{"formula": "cerium oxytelluride", "sg": "I4/mmm", "xc": "r2SCAN+U and HSE06", "ion-clamped dielectric constant": 6.28, "ionic dielectric constant": 24.3, "refractive index": 2.51, "n_max − n_min": 0.233, "optical reflectivity at photon energies below Eg": 0.185, "electronic polarizability [Å³ per formula unit]": 16.6}